Simulation summary

FeAlO$_4$ (space group P2$_1$/c, #14) by GGA-PBEsol (remark: not the ground state) -> formation energy -1.91 eV per atom
HfZr$_2$GeS$_8$ (space group C222, #21) by WC -> formation energy -1.17 eV per atom